Calculated properties

Sn3Ge3Se3STe2 (space group Cm)
functional: hybrid DFT (HSE06)
remark: doubtful: it includes the strain energy of another functional's geometry
ΔE_mix vs. Cm Sn3Ge3Se4Te2 and Cm Sn3Ge3S4Te2: -3.589 meV/atom